formula; symmetry; method; ΔHf [eV per atom]
MnPt15Sc16O56; R-3m; r2SCAN; -2.2
YPd2Bi; Fm-3m, cubic; r2SCAN; -0.8
Cu4CdZnSn2S8; P-42m, tetragonal; r2SCAN; -0.6
SrGa2(SeO3)4; P-1, triclinic; HSE06; -1.4
Y3Co4B4N3; I4/mmm, tetragonal; r2SCAN; -1.0
Ti3Fe2Si3; P63/mcm, hexagonal; r2SCAN; -0.6
CdZn2Te2S; Cmc21, orthorhombic; r2SCAN+rVV10; -0.6
6H-perovskite Ba3FeRu2O9; -; r2SCAN; -2.2
Y2GeS; R-3m, rhombohedral; r2SCAN; -1.7
Hg6Tl2Te; C2/c, monoclinic; r2SCAN; -0.1
Li3NiMn3O8; P-1; r2SCAN+U; -2.0
Bi4CdSe7; P-3m1, trigonal; HSE06+D3; -0.5